A neutral O interstitial in CdZn3S3Se [Cm] (32-atom cell) was studied in r²SCAN, where its calculated maximum gap around the Fermi energy equals 2.044 eV and its calculated ε(lowest unoccupied) − ε(highest occupied) equals 2.044 eV.
The (11-20) surface of BaIr2PdGa4 [R-3m] (10.6 Å film) was studied in optB88-vdW (remark: doubtful: it includes the strain energy of another functional's geometry), where its E_surf equals 1.2 J m-2.
W_{As} (3-fold site) in As2Se3 (arsenic selenide) [C2/m] (site fraction 1/12) was studied in r2SCAN+rVV10, where its net spin magnetic moment per cell equals 3 μB and its maximum local spin moment equals 1.686 μB.
the Hf3Zr2CN4(110) surface [I4mm] (slab thickness = 9.1 Å) was studied in HISS, where its calculated band gap equals 0.0 eV.
Within r²SCAN, Hf2CrN3 [Immm] is found to have a calculated band gap of 0.0 eV.
the HfRuSi(010) surface [Pnma] (slab thickness = 8.1 Å) was studied in HSE, where its DOS within ~0.2 eV of EF equals 0.493 states/eV per atom.
MgPtAgGa [F-43m] was studied in GGA-PBEsol, where its bulk modulus B equals 127 GPa.
Within r2SCAN+D3(BJ), neutral V_{O} (site 1 of 4) in KSO4 [P-1] (relative to the pure elements, supercell of 24 atoms) is found to have an E_form of -0.5 eV.
PdAuAg4 [C2/m] was studied in HSE, where its DOS within ~0.2 eV of EF equals 0.216 states/eV per atom.
P_{N} (next to 3 Mo and 3 W) in WMo2CrN4 [P-6m2] (site fraction 1/16) was studied in optB88-vdW+U, where its DOS within ~0.4 eV of EF equals 0.508 states/eV per atom.
Neutral B_{i} in CaPdGa2Ge [I4mm] (supercell of 25 atoms) was studied in GGA-PBEsol, where its DOS within ~0.4 eV of EF equals 0.272 states/eV per atom.
Within r2SCAN+SOC, the SrTe2(100) surface [I4/mcm] (slab thickness = 6.9 Å) is found to have a calculated smallest direct gap of 1.440 eV.
Within mBEEF, RuCoNi2Si8 [I4/mmm] is found to have a DOS within ~0.4 eV of EF of 0.276 states/eV per atom.
Within GGA-PBEsol, a neutral Y vacancy (3-fold site) in Y5Ga2Sn [Fmmm] (32-atom cell, from the pure elements) (remark: doubtful: it relaxed to a cell whose proportions differ from the given one's by over 8%) is found to have an E_form of 2.3 eV.
Si substituting for Al in ZrCu4Al [F-43m] (1 in 4) was studied in LDA, where its DOS within ~0.4 eV of EF equals 0.600 states/eV per atom.
Within LDA, P_{Si} (site 7 of 7) in SiC (silicon carbide) [Cm] (doped with 7.14% phosphorus) is found to have a DOS within ~0.4 eV of EF of 0.116 states/eV per atom.